Calculations on Cd2PbSe2Te (P3m1) with r²SCAN yield a calculated density of 5.868 g cm⁻³, an average nearest-neighbour interatomic distance of 2.766 Å, an a of 4.399 Å, a unit-cell edge length c of 12.12 Å and a Pb-site bond length averaged over the 4 nearest neighbours of 3.091 Å.
Calculations on Sc2Rh4Zn2B (I4/mmm) with r²SCAN yield a calculated density of 8.373 g cm⁻³, an average nearest-neighbour interatomic distance of 2.236 Å, an a of 5.879 Å, a unit-cell edge length c of 7.379 Å and a mean first-shell distance ⟨R⟩ for the Zn site of 2.144 Å.
With r²SCAN, we obtain for AuInSn4 (I-4m2) a calculated density of 8.355 g cm⁻³, an average nearest-neighbour interatomic distance of 2.897 Å, an a of 5.752 Å, a unit-cell edge length c of 9.451 Å and an In-site bond length averaged over the 6 nearest neighbours of 2.991 Å.
Calculations on CaTcF6 (R-3, No. 148) with PBEsol yield a calculated density of 2.908 g cm⁻³, an average nearest-neighbour interatomic distance of 1.965 Å, an a of 5.882 Å, a unit-cell edge length c of 14.41 Å and a shortest distance between technetium and a neighbouring atom of 1.926 Å.
With r²SCAN, we obtain for FeTl12 (Im-3, No. 204) a calculated density of 11.20 g cm⁻³, an average nearest-neighbour interatomic distance of 3.228 Å, an a of 9.060 Å and a Tl-site bond length averaged over the 11 nearest neighbours of 3.383 Å.
With rVV10, we obtain for ZnCoTe2 (P-4m2) a calculated density of 6.033 g cm⁻³, an average nearest-neighbour interatomic distance of 2.674 Å, an a of 4.141 Å, a unit-cell edge length c of 6.091 Å and a Te-site bond length averaged over the 4 nearest neighbours of 2.674 Å.
With r²SCAN, we obtain for FePtP6 (C2/m, No. 12) a calculated density of 5.888 g cm⁻³, an average nearest-neighbour interatomic distance of 2.232 Å, an a of 11.12 Å, a lattice constant b of 7.889 Å, a unit-cell edge length c of 7.901 Å and a conventional-cell β of 134.7 °.
Calculations on strontium carbonate (R32, No. 155) with HSE06 yield a calculated density of 3.353 g cm⁻³, an average nearest-neighbour interatomic distance of 1.535 Å, an a of 5.165 Å, a unit-cell edge length c of 9.493 Å and a Sr-site bond length averaged over the 6 nearest neighbours of 2.531 Å. In experiments on SrCO3 (strontianite, Pnma), the density is 3.72 g/cm³ (specific gravity).
With r²SCAN, we obtain for AgAu6In2 (C2/m, No. 12) a calculated density of 15.33 g cm⁻³, an average nearest-neighbour interatomic distance of 2.906 Å, an a of 9.453 Å, a lattice constant b of 4.140 Å, a unit-cell edge length c of 8.917 Å and a conventional-cell β of 109.4 °.
Calculations on La2PdAuO6 (R-3, No. 148) with r²SCAN yield a calculated density of 8.364 g cm⁻³, an average nearest-neighbour interatomic distance of 2.130 Å, an a of 5.907 Å, a unit-cell edge length c of 13.35 Å and an Au-site bond length averaged over the 6 nearest neighbours of 2.184 Å.
With PBEsol, we obtain for Ni5Si (Pmmn, No. 59) (spins alternating (100) planes) a calculated density of 8.597 g cm⁻³ and an average nearest-neighbour interatomic distance of 2.420 Å.
Calculations on Zr3VAu2 (Cm, No. 8) with PBEsol yield a calculated density of 10.55 g cm⁻³, an average nearest-neighbour interatomic distance of 2.822 Å, an a of 11.23 Å, a lattice constant b of 3.117 Å, a unit-cell edge length c of 6.690 Å and a conventional-cell β of 105.0 °.
Calculations on MgY2Te4 (R-3m) with r²SCAN+D3(BJ) yield a calculated density of 5.282 g cm⁻³, an average nearest-neighbour interatomic distance of 2.968 Å, an a of 4.311 Å, a unit-cell edge length c of 41.75 Å and an Y-site bond length averaged over the 6 nearest neighbours of 3.091 Å.
Calculations on RuRhNiIr (Cmm2) with PBEsol yield a calculated density of 14.18 g cm⁻³, an average nearest-neighbour interatomic distance of 2.538 Å, an a of 2.649 Å, a lattice constant b of 4.515 Å, a unit-cell edge length c of 8.906 Å and an Ir-site bond length averaged over the 10 nearest neighbours of 2.643 Å.
With PBEsol, we obtain for CrV2NbN4 (C2/m, No. 12) a calculated density of 6.979 g cm⁻³, an average nearest-neighbour interatomic distance of 2.018 Å, an a of 9.896 Å, a lattice constant b of 2.950 Å, a unit-cell edge length c of 5.002 Å and a conventional-cell β of 99.29 °.
Calculations on CaZnTeSO8 (P3m1) with r²SCAN yield a calculated density of 3.876 g cm⁻³, an average nearest-neighbour interatomic distance of 1.739 Å, an a of 5.450 Å, a unit-cell edge length c of 6.547 Å and a Zn-site bond length averaged over the 6 nearest neighbours of 2.085 Å.
Calculations on Sn (R-3m) with r²SCAN yield a calculated density of 7.255 g cm⁻³, an average nearest-neighbour interatomic distance of 3.316 Å, an a of 3.416 Å, a unit-cell edge length c of 24.20 Å and a Sn-site bond length averaged over the 12 nearest neighbours of 3.375 Å. When Sn (white tin, I41/amd) is measured, the density is 7.3 g/cm³ (293 K).
With r²SCAN, we obtain for Ba2Zn7Ga (P-4m2, No. 115) a calculated density of 6.060 g cm⁻³, an average nearest-neighbour interatomic distance of 2.778 Å, an a of 4.495 Å, a unit-cell edge length c of 10.88 Å and a Ga-site bond length averaged over the 4 nearest neighbours of 2.635 Å.
Calculations on NaBiSn2O6 (C2/m) with HSE06 yield a calculated density of 5.656 g cm⁻³, an average nearest-neighbour interatomic distance of 2.043 Å, an a of 11.18 Å, a lattice constant b of 5.636 Å, a unit-cell edge length c of 5.697 Å and a conventional-cell β of 112.3 °.
Calculations on Os2PO5 (I41/amd, No. 141) with r²SCAN yield a calculated density of 8.683 g cm⁻³, an average nearest-neighbour interatomic distance of 1.742 Å, an a of 5.426 Å and an Os-site bond length averaged over the 6 nearest neighbours of 2.107 Å.
Calculations on Ni3AuCu2Bi2 (Amm2, No. 38) with r²SCAN yield a calculated density of 12.01 g cm⁻³, an average nearest-neighbour interatomic distance of 2.572 Å, an a of 4.166 Å, a lattice constant b of 6.116 Å, a unit-cell edge length c of 9.962 Å and a Bi-site bond length averaged over the 12 nearest neighbours of 2.907 Å.
Calculations on C18H22P2O4 (P-1, No. 2) with HSE06+D3 yield a calculated density of 1.310 g cm⁻³, an average nearest-neighbour interatomic distance of 1.131 Å, an a of 7.062 Å, a lattice constant b of 7.526 Å, a unit-cell edge length c of 9.807 Å and a P-site bond length averaged over the 2 nearest neighbours of 1.715 Å.
Calculations on Ni5InSn2 (R3m, No. 160) (at 2 GPa) with r²SCAN yield a calculated density of 9.080 g cm⁻³, an average nearest-neighbour interatomic distance of 2.491 Å and an In-site bond length averaged over the 8 nearest neighbours of 2.783 Å.
Calculations on Sn4HgS5 (R-3m) with r²SCAN yield a calculated density of 5.830 g cm⁻³, an average nearest-neighbour interatomic distance of 2.866 Å, an a of 4.090 Å, a unit-cell edge length c of 49.28 Å and a Sn-site bond length averaged over the 6 nearest neighbours of 2.888 Å.
Calculations on Au4In (I4/m) with r²SCAN yield a calculated density of 16.47 g cm⁻³, an average nearest-neighbour interatomic distance of 2.919 Å, an a of 6.632 Å, a unit-cell edge length c of 4.138 Å and an In-site bond length averaged over the 12 nearest neighbours of 2.953 Å.
Calculations on CoMn (P-3m1, No. 164) with PBEsol yield a calculated density of 8.732 g cm⁻³, an average nearest-neighbour interatomic distance of 2.386 Å, an a of 3.933 Å, a unit-cell edge length c of 9.702 Å and a Mn-site bond length averaged over the 8 nearest neighbours of 2.406 Å.
With PBEsol, we obtain for CeSn (P63/mmc, No. 194) a calculated density of 6.791 g cm⁻³, an average nearest-neighbour interatomic distance of 3.168 Å, an a of 4.351 Å, a unit-cell edge length c of 7.721 Å and a shortest distance between tin and a neighbouring atom of 3.168 Å.
Calculations on SrPbCl6 (R-3) with r²SCAN yield a calculated density of 3.383 g cm⁻³, an average nearest-neighbour interatomic distance of 2.607 Å, an a of 10.72 Å, a unit-cell edge length c of 7.512 Å and a mean first-shell distance ⟨R⟩ for the Cl site of 2.554 Å.
With PBEsol, we obtain for Mg3Pb3Cu4In4 (Cm, No. 8) (Cm order with 88% unlike pairs) a calculated density of 8.088 g cm⁻³, an average nearest-neighbour interatomic distance of 2.846 Å, an a of 6.391 Å, a lattice constant b of 6.081 Å, a unit-cell edge length c of 14.98 Å and a conventional-cell β of 96.81 °.
Calculations on Sn2PSe2 (R-3m, No. 166) with rev-vdW-DF2 yield a calculated density of 5.772 g cm⁻³, an average nearest-neighbour interatomic distance of 2.755 Å, an a of 3.914 Å, a unit-cell edge length c of 27.73 Å and a Sn-site bond length averaged over the 6 nearest neighbours of 2.765 Å.
With r²SCAN, we obtain for TaTiMoPd (P4mm) a calculated density of 11.05 g cm⁻³, an average nearest-neighbour interatomic distance of 2.737 Å, an a of 3.224 Å, a unit-cell edge length c of 6.234 Å and a Ta-site bond length averaged over the 14 nearest neighbours of 2.951 Å.
Calculations on Mn2Sn (P-62m, No. 189) with PBEsol yield a calculated density of 8.032 g cm⁻³, an average nearest-neighbour interatomic distance of 2.654 Å, an a of 7.343 Å, a unit-cell edge length c of 3.036 Å and a Sn-site bond length averaged over the 9 nearest neighbours of 2.700 Å.